Simulation summary

Zr4Fe (space group I4/m)
functional: r2SCAN meta-GGA
compression modulus: 96 GPa

NbNiZn (space group P-62m)
functional: r2SCAN meta-GGA
imaginary part of the dielectric constant due to interband transitions at 0.5 eV: 38
imaginary part of the dielectric constant due to interband transitions at 0.75 eV: 44
imaginary part of the dielectric constant due to interband transitions at 1 eV: 39
imaginary part of the dielectric constant due to interband transitions at 1.25 eV: 33
imaginary part of the dielectric constant due to interband transitions at 1.5 eV: 35
imaginary part of the dielectric constant due to interband transitions at 2 eV: 28

BPt (space group I4/mmm)
functional: r2SCAN meta-GGA
imaginary part of the dielectric constant due to interband transitions at 0.5 eV: 7.9
imaginary part of the dielectric constant due to interband transitions at 0.75 eV: 9.7
imaginary part of the dielectric constant due to interband transitions at 1 eV: 9.6
imaginary part of the dielectric constant due to interband transitions at 1.25 eV: 9.6
imaginary part of the dielectric constant due to interband transitions at 1.5 eV: 12
imaginary part of the dielectric constant due to interband transitions at 2 eV: 14

BaB2O3(OH)2 (space group P2/c)
functional: r2SCAN meta-GGA
occupation n_2p per O atom: 5.0
band center ε_2p − E_VBM of occupied O states: -3.45 eV

Ce2NiF10·8H2O (space group P2_1/c)
functional: r²SCAN+U+rVV10
occupation n_2p per O atom: 5.0
band center ε_2p − E_VBM of occupied O states: -3.74 eV
occupation n_1s per H atom: 0.3
band center ε_1s − E_VBM of occupied H states: -6.72 eV
occupation n_2p per F atom: 5.5
band center ε_2p − E_VBM of occupied F states: -3.08 eV

KNaPuSe3 (space group P2_1/m)
functional: r²SCAN+rVV10
opposite-spin valence band edge below the VBM: 0.41 eV
E_CBM(opposite spin) − E_CBM: 1.49 eV

Y7Au3 (space group P63mc)
functional: r2SCAN meta-GGA
volume: 28 Å^3/atom

CeGeTi (space group I4/mmm)
functional: r2SCAN meta-GGA
reflectance at 450 nm: 43 %
reflectance at 550 nm: 46 %
reflectance at 633 nm: 49 %
reflectance at 650 nm: 49 %

YMg4Ga2 (space group P42/mnm)
functional: r2SCAN meta-GGA
occupation n_4d per Y atom: 2.2
Y 4d-band center vs. EF (occupied states): -1.66 eV
occupation n_4s per Ga atom: 1.5
Ga 4s-band center vs. EF (occupied states): -6.42 eV
occupation n_4p per Ga atom: 3.5
Ga 4p-band center vs. EF (occupied states): -2.12 eV

Cl8Ga2InRb (space group P-3)
functional: r²SCAN+rVV10
formation energy relative to the convex hull: 26 meV per atom
cohesive energy (E_coh): 3.20 eV atom⁻¹
crystallographic density Dx: 2.83 g/cm^3

C7H18N2O6 (space group P2_1)
functional: r²SCAN+rVV10
elastic modulus c11: 39.9 GPa
elastic modulus c12: 17.0 GPa
elastic modulus c13: 12.6 GPa
elastic modulus c22: 27.3 GPa
elastic modulus c23: 18.4 GPa
elastic modulus c33: 19.7 GPa

AgO8S2Ti (space group C2/m)
functional: r²SCAN+U
site-averaged Ti spin moment (incl. induced contributions): 1 Bohr magnetons

AuNi3Zr8 (space group C222)
functional: r2SCAN meta-GGA
imaginary part of the dielectric constant due to interband transitions at 3 eV: 15
imaginary part of the dielectric constant due to interband transitions at 5 eV: 7.8

CHfTi (space group Pmmn)
functional: r2SCAN meta-GGA
shear modulus of elasticity: 95.0 GPa
elastic modulus (E): 235 GPa
lateral contraction ratio ν: 0.24
crystallographic density Dx: 8.90 g/cm^3
incompressibility K: 143 GPa
AU: 0.44

AsCs2In (space group Amm2)
functional: r²SCAN+rVV10
electron density-of-states effective mass: 2.4 m_0
effective DOS Nc (T = 300 K): 9.4e+19 cm⁻³
CB1–CB2 separation: 0.99 eV
hole effective mass mh*: 1.9 m_0
DOS effective mass m*_DOS (holes): 3.1 m_0
hole effective density of states (Nv) at 300 K: 1.4e+20 cm⁻³

O6PuRbSb (space group Imma)
functional: r2SCAN meta-GGA
volume: 17 Å^3/atom

Bi3La8Sn3 (space group C2)
functional: r²SCAN+rVV10
worst-axis resistivity scaling figure of merit ρ0 × λ: 53.2 ×10⁻¹⁶ Ω m²
transport spin polarisation: 61 %

CsF7Sc2 (space group Cmmm)
functional: r2SCAN meta-GGA
absolute value of eQV_zz/h at the scandium nucleus: 13.3 MHz
highest Sc NQR frequency: 2.86 MHz

Ba6SbSe4 (space group Cmcm)
functional: r²SCAN+rVV10
shortest Ba–Se bond length: 3.23 Å
shortest Ba–Sb bond length: 3.49 Å

La4Pd3Zn (space group Pmm2)
functional: r2SCAN meta-GGA
electric field gradient Vzz at Zn: 3.43 ×10²¹ V/m²
η of the EFG at Zn: 0.04
absolute value of eQV_zz/h at the zinc nucleus: 10.1 MHz
highest Zn NQR frequency: 3.04 MHz

GaMgZn3 (space group P2_1/m)
functional: r2SCAN meta-GGA
density of states at the Fermi level: 0.21 per eV per atom

C10H8N2OS2 (space group P-1)
functional: r²SCAN + SOC
VB spin splitting: 0.00 meV
VB spin-splitting coefficient α: 0.00 eV Å
spin-orbit-induced spin splitting in the conduction band: 0.00 meV
k-linear conduction-band spin-splitting coefficient: 0.00 eV Å

Al4C5Zr2 (space group R-3m)
functional: r2SCAN meta-GGA
ħω_p (intraband, unscreened): 2.35 eV
smallest principal value of unscreened ħω_p: 1.10 eV
lowest plasmon excitation energy: 19.95 eV
percentage of solar radiation absorbed by an opaque slab: 64 %
visible light transmittance of a 10 nm film: 47 %
width of the energy range where the principal components of Re ε differ in sign: 0.00 eV

GeMg4Sn (space group R-3m)
functional: r2SCAN meta-GGA
mh* (ab plane): 0.23 m_0
hole effective mass along c: 1.0 m_0

CuO3P (space group Pbcm)
functional: r²SCAN+rVV10
DOS effective mass m*_DOS (holes): 4.1 m_0
hole effective density of states (Nv) at 300 K: 2.1e+20 cm⁻³
splitting of the top two valence bands: 0.06 eV

montroydite (HgO)
functional: r²SCAN+rVV10
enthalpy of formation: -0.4 eV atom⁻¹
measured: formation enthalpy -90.8 kJ/mol (red, 298.15 K)

C6H18N2O6S2Zn (space group C2/c)
functional: HSE06 hybrid DFT
calculated minimum direct band gap: 6.36 eV
calculated band gap including spin-orbit coupling: 6.35 eV

C12H6N2S3 (space group P-1)
functional: r²SCAN+rVV10
electron effective mass along a direction 5° from [101]: 4.7 m_0
electron effective mass along a direction 15° from [10−1]: 6.0 m_0
electron effective mass perpendicular to the ac plane: 34 m_0

In2ZrBr2Cl4 (space group C2/m)
functional: HSE06 hybrid DFT
calculated minimum direct band gap: 3.28 eV
calculated band gap including spin-orbit coupling: 3.05 eV

C2GaMn2Ti (space group P6_3/mmc)
functional: r2SCAN meta-GGA
imaginary part of the dielectric constant due to interband transitions at 0.5 eV: 28
imaginary part of the dielectric constant due to interband transitions at 0.75 eV: 23
imaginary part of the dielectric constant due to interband transitions at 1 eV: 30
imaginary part of the dielectric constant due to interband transitions at 1.25 eV: 24
imaginary part of the dielectric constant due to interband transitions at 1.5 eV: 28
imaginary part of the dielectric constant due to interband transitions at 2 eV: 25

Nb2MnSi3 (space group P63/mmc)
functional: r2SCAN meta-GGA
⟨q_Bader⟩(Nb): 0.87 e
⟨q_Bader⟩(Mn): -0.26 e
⟨q_Bader⟩(Si): -0.49 e

Au4HfY (space group P4/mmm)
functional: r2SCAN meta-GGA
reflectance at 450 nm: 47 %
reflectance at 550 nm: 51 %
reflectance at 633 nm: 50 %
reflectance at 650 nm: 49 %